## gaseous ScEtCl2⁻, doublet, rearranged, anion of: dichloro(ethyl)scandium
ωB97X-D3(BJ) results
shortest Sc-C distance: 2.257 Å
shortest Sc-Cl distance: 2.416 Å

## gaseous Sc(MeCp)2, name: bis(methylcyclopentadienyl)scandium
ωB97X-D3(BJ) results
shortest Sc-C distance (center to ligand): 2.397 Å
longest Sc-C distance (center to ligand): 2.477 Å
MeCp-Sc-MeCp angle: 165 degrees

## gaseous ScCp2(OtBu)
PBE0-D3(BJ) results
shortest Sc-C distance (centre to ligand): 2.477 Å
longest Sc-C distance (centre to ligand): 2.504 Å
Sc-O distance (centre to ligand): 1.870 Å
intrinsic atomic orbital charge on the central Sc: 1.33 e
Bader charge on the central Sc: 1.91 e

## gaseous ScCp2(NiPr2)
PBE0-D3(BJ) results
shortest Sc-C distance (centre to ligand): 2.489 Å
longest Sc-C distance (centre to ligand): 2.528 Å
Sc-N distance (centre to ligand): 2.035 Å
intrinsic atomic orbital charge on the central Sc: 1.32 e
Bader charge on the central Sc: 1.89 e

## gaseous ScCp2F
PBE0-D3(BJ) results
shortest Sc-C distance (centre to ligand): 2.464 Å
longest Sc-C distance (centre to ligand): 2.491 Å
Sc-F distance (centre to ligand): 1.870 Å
intrinsic atomic orbital charge on the central Sc: 1.42 e
Bader charge on the central Sc: 1.93 e

## gaseous ScPh3
PBE0-D3(BJ) results
shortest Sc-C distance (centre to ligand): 2.140 Å
longest Sc-C distance (centre to ligand): 2.191 Å
intrinsic atomic orbital charge on the central Sc: 1.30 e
Bader charge on the central Sc: 1.91 e

## gaseous [Sc(tBu)3]2
PBE0-D3(BJ) results
remark: a species has a lower, rearranged form
shortest Sc-C distance (centre to ligand): 2.242 Å
longest Sc-C distance (centre to ligand): 2.416 Å
intrinsic atomic orbital charge on the central Sc: 1.22 e
Bader charge on the central Sc: 1.84 e
distance between the two central atoms: 3.178 Å

## gaseous Sc(MeCp)3
PBE0-D3(BJ) results
shortest Sc-C distance (centre to ligand): 2.497 Å
longest Sc-C distance (centre to ligand): 2.649 Å
intrinsic atomic orbital charge on the central Sc: 1.32 e
Bader charge on the central Sc: 1.82 e

## gaseous Sc(MeCp), name: (methylcyclopentadienyl)scandium
ωB97X-D3(BJ) results
shortest Sc-C distance (center to ligand): 2.393 Å
longest Sc-C distance (center to ligand): 2.480 Å

## gaseous ScCp3
PBE0-D3(BJ) results
shortest Sc-C distance (centre to ligand): 2.517 Å
longest Sc-C distance (centre to ligand): 2.638 Å
intrinsic atomic orbital charge on the central Sc: 1.33 e
Bader charge on the central Sc: 1.83 e